| Crystal | System | Theory | Remark | Lower bound on log₁₀(r_TiN(100)/r_SiO2) at 150 °C | Lower bound on log₁₀(r_TiN(100)/r_SiO2) at 250 °C | Lower bound on log₁₀(r_TiN(100)/r_SiO2) at 350 °C | log10(r_TiN(100)/r_SiO2) upper bound (150 °C) | log10(r_TiN(100)/r_SiO2) upper bound (250 °C) | log10(r_TiN(100)/r_SiO2) upper bound (350 °C) |
|---|---|---|---|---|---|---|---|---|---|
| bare TiN(100) versus amorphous SiO2 with 4.1 OH per nm² | initial uptake of bis(cyclopentadienyl)ruthenium after the inhibitor butanal (100 Pa; a full layer wherever it stays), precursor at 10 Pa | transition-state theory on rev-vdW-DF2//r2SCAN+rVV10 (no better than guessing on published processes) | this method missed its lab check on sticking probabilities; first steps on ideal surfaces, not a film's selectivity; one patch of a glass that a learned potential made; the limits are for a further step that takes 1 s or no time; the slab has a lower form; this approach missed its lab check on selectivity; uptake on TiN(100) is rough | -34.3 | -30.9 | -28.6 | -22.0 | -18.6 | -16.3 |